First-principles data

With DFT (r2SCAN), we obtain for monoclinic AgCrF₃O in #4 a net magnetic moment of 0.33 μB/atom.
With revPBE, we obtain for corundum-type chromia a net magnetic moment of 0.00 μB/atom.
Calculations on tetragonal Ca₃MnO₄ in #123 with DFT (PBEsol) (remark: not the ground state) yield a net magnetic moment of 0.62 μB/atom.
With DFT (PBEsol), we obtain for monoclinic CrO₂Pt in #12 a net magnetic moment of 0.00 μB/atom.
With DFT (PBE), we obtain for monoclinic CoNi₄Ru₃ in #10 a net magnetic moment of 0.39 μB/atom.
Calculations on hexagonal Co₃GeNb₃Si₂ in #174 with WC yield a net magnetic moment of 0.12 μB/atom.
With DFT (PBEsol), we obtain for tetragonal Co₃Mn₃Pt₂ in #99 (remark: not the ground state) a net magnetic moment of 2.03 μB/atom.
With DFT (PBE), we obtain for hcp cobalt in #194 (under biaxial strain of -2% in the (0001) plane) a net magnetic moment of 1.55 μB/atom. When unstrained Co (P63/mmc) is measured, the saturation moment per atom is 1.72 μB (extrapolated to 0 K).